Computed values

We ran optB88-vdW//r2SCAN+rVV10 on the reaction O-H* + Ru(tmm)(CO)3 → O-Ru(CO)3(tmm·H)* (Ru(tmm)(CO)3 = tricarbonyl(trimethylenemethane)ruthenium) at a full inhibitor layer of tris(dimethylamino)(methyl)silane (bound by SiMe(NMe2)3 + H* → SiC5H15N2* + C2H7N; 0.7 per nm²) on methylated amorphous SiO2 (a model of SiOCH), with 2.8 Si-CH3 and 1.4 OH per nm² (1.45 nm² cell) (remark: not checked against measurements; one patch of a glass that a learned potential made; the slab may have a lower form) and found that its transition-state level, with the zero of energy at the separated reactants is 0.99 eV, its ΔE‡ (from the adsorbed state) is 1.76 eV, its shift of the transition-state energy by the inhibitor, inhibited less uninhibited surface, each at its best site is 0.76 eV and its reaction energy from the separated reactants to the adsorbed products is 0.09 eV.